First-principles data

With r2SCAN+D3(BJ), we obtain for neutral antisite Ru on the Ti sublattice in TiNbRu4Al2 in R-3m, no. 166 (vs. pure elements, 32 atoms/cell) an E_form of 2.69 eV.